amorphous In-Ga-Zn oxide (In:Ga:Zn = 1:4:1), Ga atom (bonded to 4 O at 1.82 to 1.88 Å) (the 2nd highest in coupling of 3 such), defect-free, quenched sample 4
functional: r2SCAN
remark: such values missed their lab check; a learned potential made the glass
C_Q (e²qQ/h) of ⁷¹Ga: 16.3 MHz
asymmetry η_Q of the quadrupole coupling tensor: 0.16